Simulation summary

According to r2SCAN+rVV10//rev-vdW-DF2, TiNI3 on the N/Ti-terminated (100) surface of TiN (remark: the same calculation in rev-vdW-DF2 missed its lab check) has a formation energy (against Ti(s), HI(g), NH3(g) and H2(g)) of -7.36 eV.

According to r2SCAN meta-GGA, a free-standing 0.5 nm thick (100) film of CuAl2 (I4/mcm) (5 atomic layers, both faces Al-terminated and cut 1.09 Å above the next Al layer) (remark: not checked against measurements) has an excess energy over the bulk crystal (0 K, surplus atoms referred to Al metal) of 0.488 eV/atom and an excess energy per nominal surface area (0 K, surplus atoms referred to Al metal) of 1.36 J/m².

At the HSE06 on r2SCAN geometries level, Fe on Al's site at the threading screw (c-type) dislocation in AlN (P63mc) (Burgers vector [0001], line along [0001], lowest core structure found, one defect per 10.0 Å of line) (remark: the same calculation in r2SCAN missed its lab check in Si) shows a binding energy to the dislocation (positive if they attract, Fermi level 1.8 eV above the valence band) of 1.33 eV and a binding energy to the dislocation (positive if they attract, Fermi level 3.94 eV above the valence band) of 1.89 eV.

According to PBEsol + Kubo-Greenwood, randomly placed Si atoms on Ta sites in trigonal ditantalum nitride (P-3m1, No. 164) (mean over directions with stationary atoms, defect-to-lattice-site ratio 3.0:100, or 5% of the tantalum positions) (remark: not checked against measurements; many defects may have changed form on relaxing) has a residual resistivity of 38.8 μΩ cm and a residual resistivity per defect concentration of 13 μΩ cm per % of sites.

According to rev-vdW-DF2, W(110) with adsorbed SiCl4 (remark: this method missed its lab check) has an adsorption energy (negative if bound) of -0.59 eV and a formation energy (against HCl(g), SiH4(g) and H2(g)) of -3.75 eV.

According to transition-state theory on RPBE//r2SCAN+rVV10, the reaction SiCl2(g) → SiCl2* (addition to dangling bonds; the Si atom bridges the two sites) at an atom of a step's edge and the lower terrace's nearest (bare Si and bare C) on 4H-SiC(000-1) with bilayer-height steps and H termination away from the reaction site (2.62 nm² surface cell) (remark: r2SCAN+rVV10 missed its lab check on barriers; a barrierless path may exist) has a log10 of the rate constant of crossing the barrier in s⁻¹ (from the adsorbed state, 1350 °C) of 12.6 and a log10 of the rate constant of crossing the barrier in s⁻¹ (from the adsorbed state, 1600 °C) of 12.6.

At the r2SCAN meta-GGA level, Mn at the Al position in monoclinic ordered In0.125Al0.875N (Cm, No. 8) (alloy with ordered site occupancy, 4b crystallographic site with 4 adjacent nitrogen atoms, 1.90 Å away on average) shows a Bader charge of the Mn atom (defect charge +2) of 1.69 e, a Bader charge of the Mn atom (defect charge +1) of 1.62 e, a Bader charge of the Mn atom (defect charge 0) of 1.49 e and a Bader charge of the Mn atom (defect charge -1) of 1.28 e.

At the HSE06 on r2SCAN geometries level, an O atom (bonded to 1 In, 1 Ga and 1 Zn at 1.79 to 2.07 Å) in non-crystalline In–Ga–Zn oxide with [In]:[Ga]:[Zn] = 5:1:6 (sample 3, generated by quenching, no defect introduced) (remark: such values missed their lab check; a learned potential made the glass) shows a quadrupole coupling C_Q of ¹⁷O of 5.97 MHz.

At the r2SCAN meta-GGA level, w-GaN:B with B at 8.33% of cation sites (single-domain (0001) epitaxial film, -1% biaxial strain, alloy modeled by one Ga44B4N48 SQS) (remark: not checked against measurements) shows a piezoelectric constant e33 of 0.33 C/m², a piezoelectric constant e31 of -0.46 C/m², a piezoelectric constant e15 of -0.30 C/m² and a piezoelectric constant e31,f of a clamped film of -0.54 C/m².

At the HSE06 hybrid DFT level, S on F's site in rutile MgF2 (P42/mnm) (remark: a further charge may be stable; not checked against measurements) shows a lowest stable charge of -1 e.

At the HSE06 on r2SCAN+rVV10 geometries level, 2H-WS2 (P63/mmc) with N on 6.25% of the S sites (2.3×10²¹ cm⁻³) (bulk layered crystal, periodic array of neutral dopants, at the undoped r2SCAN+rVV10 lattice, no spin-orbit coupling) (remark: not checked against measurements; its carriers are neither clearly free nor bound) shows a shift on doping of the lowest level into which the conduction band edge splits of 0.074 eV, a spectral weight of the lowest level into which the conduction band edge splits of 39 %, a shift on doping of the second-lowest level into which the conduction band edge splits of 0.224 eV, a spectral weight of the second-lowest level into which the conduction band edge splits of 23 %, a shift on doping of the third-lowest level into which the conduction band edge splits of 0.328 eV and a spectral weight of the third-lowest level into which the conduction band edge splits of 22 %.

At the PBEsol + Landauer transport level, Sc at the Σ11 (113)[1-10] symmetric tilt grain boundary in fcc Cu (substituting for Cu, 3.14 solute atoms per nm²) (remark: the same calculation in r2SCAN missed its lab check on pure metals' clean boundaries; may not be converged) shows a specific resistance added to the clean boundary's of 0.321 fΩ m², a specific resistance of 0.387 fΩ m², a mean electron reflection probability of 30.5 % and a Landauer conductance per area of 0.7900 ×10¹⁵ S/m².

According to r2SCAN+rVV10, SiMe4 adsorbed on a free monolayer of MoS2 (not dissociated, surface concentration 0.72E14 cm-2) has a net Bader charge on the adsorbate of 0.00 e and a vacuum level shift on adsorption of -0.05 eV.

At the r2SCAN+rVV10 level, antipolar orthorhombic Pbca HfO2 with a silicon cation fraction of 6.25% (in-plane cell vectors of the polar phase's (001) plane scaled by +3% biaxial strain, own orientation of lowest energy, one special quasi-random Hf30Si2O64 cell) (remark: not checked against measurements) shows a calculated band gap (counting any defect levels) of 4.43 eV.

At the scalar-relativistic r2SCAN level, the lithium–calcium neutral-atom pair in isolation (lowest-energy spin-unrestricted solution found) shows a net number of unpaired spins (0.7 Å apart) of 3, a net number of unpaired spins (0.8 Å apart) of 1, a net number of unpaired spins (0.9 Å apart) of 1, a net number of unpaired spins (1 Å apart) of 1, a net number of unpaired spins (1.1 Å apart) of 3 and a net number of unpaired spins (1.2 Å apart) of 3.

At the r2SCAN+rVV10 level, the reaction P-O + HF → P-F + H-O of one molecule with one P-O bond in phosphosilicate glass with one P to eight Si (modelled as Si32P4O74) (at one 1.58 Å bond picked for a low transition state, with the attacked P bonded to 4 O, and the leaving O to 1 P and 1 Si at an angle of 137° to the bond, in the product) (remark: the glass is a bond-switching model) shows a Bader charge of the attacked P of 3.78 e, a Bader charge of the leaving O of -1.47 e, a Bader charge of the molecule's F of -0.81 e and a Bader charge of the transferred H of 0.67 e.

At the ωB97M-V//ωB97X-D3(BJ) level, gaseous AlMe2(iBu) (name: isobutyldimethylaluminium) (remark: the ion is at best metastable) shows a Al 3p share of the extra electron's orbital in the relaxed anion of 59 %, a Al 3s share of the extra electron's orbital in the relaxed anion of 13 %, a H 1s share of the extra electron's orbital in the relaxed anion of 7 %, a C 2p share of the extra electron's orbital in the relaxed anion of 5 %, a share of the extra electron's orbital in the relaxed anion that lies outside the free atoms' occupied shells of 13 % and a root-mean-square radius of the extra electron's orbital in the relaxed anion of 2.6 Å.

At the ωB97X-D3(BJ) level, gaseous AlH(SH) (name: hydrido(sulfanyl)aluminium) shows a Hirshfeld charge on the Al atom of 0.31 e, a Hirshfeld charge on the lone H on the central Al of -0.15 e, a Hirshfeld charge on the sulfanyl ligand of -0.16 e, a Hirshfeld spin population on the Al atom of 0.79, a Hirshfeld spin population on the lone H on the central Al of 0.10 and a Hirshfeld spin population on the sulfanyl ligand of 0.11.

At the r2SCAN + spin-orbit coupling + Boltzmann transport with a constant mean free path level, orthorhombic ZrMoSi (Pnma, No. 62) (after r2SCAN structural relaxation, unit cell with b < a < c) (remark: not checked against measurements) shows a transverse orbital magnetoresistance Δρ/ρ (averaged over three axes, with field times mean free path at 100 T nm) of 4.0 %, a transverse orbital magnetoresistance Δρ/ρ (averaged over three axes, with field times mean free path at 1000 T nm) of 89 %, a longitudinal orbital magnetoresistance Δρ/ρ (averaged over three axes, with field times mean free path at 100 T nm) of 1.2 % and a longitudinal orbital magnetoresistance Δρ/ρ (averaged over three axes, with field times mean free path at 1000 T nm) of 20 %.

According to DD-RSH-CAM, S on O's site in tetragonal PbTiO3 (P4mm) (on the 1b site with 1 Ti neighbours at a mean 1.76 Å) (remark: an unsure finite-size correction) has a transition level above valence band (+6/0) of 0.83 eV and a transition level below conduction band (+6/0) of 3.05 eV.

According to r2SCAN+rVV10, the reaction [C5H7O2]* + AlMe2(OiPr) → Me* + [C5H7O2]AlMe(OiPr)* (AlMe2(OiPr) = isopropoxodimethylaluminium) at a full inhibitor layer of acetylacetone (enol) (bound by Hacac + OH* → C5H7O2* + H2O; 3.6 per nm²), less one molecule per cell, on non-crystalline Al2O3 with 7.2 surface OH groups per square nanometer (1.11 nm² supercell) (remark: one patch of a glass that a learned potential made; the slab has a lower form) has a reacting Al-O distance at the transition state (shorter of two) of 1.85 Å, a reacting Al-O distance at the transition state (longer of two) of 2.74 Å, a reacting C-Al distance at the transition state (shorter of two) of 2.04 Å and a reacting C-Al distance at the transition state (longer of two) of 2.64 Å.

At the LAK on r2SCAN geometries level, an O atom (bonded to 2 Ga and 2 Zn; 3.02 Å from the defect) at interstitial H (charge -1; as a hydroxyl; nearest metals Zn at 2.6 Å, Ga at 2.6 Å, In at 2.8 Å, Ga at 2.9 Å and Zn at 3.3 Å) in non-crystalline In–Ga–Zn oxide with [In]:[Ga]:[Zn] = 3:2:1 (remark: such values missed their lab check; a learned potential made the glass; metals trap two of the electrons, and in HSE06 such forms are almost never as stable as charge +1; includes a lasting rearrangement of the glass) shows a quadrupole coupling C_Q of ¹⁷O of -2.97 MHz.

At the PBE0-D3(BJ)/SMD//B3LYP-D4 level, the reaction of the HF2⁻ ion with Si(GeH3)2(SiH3)-H (a cluster model of SiGe) in water that breaks the Si-H bond (plus 3 explicit H2O, etchant conc. 1 M, proceeding associatively) (remark: this method missed its lab check; the change with temperature is unreliable) shows a log10 of the Eyring rate per bond in s⁻¹ (80 °C, 1 mol/L of etchant) of -2.1.

According to r2SCAN+rVV10, CO/anatase-TiO2(101), clean surface (not dissociated, surface concentration 0.86E14 cm-2) has an adsorption energy (negative if bound) of -0.51 eV.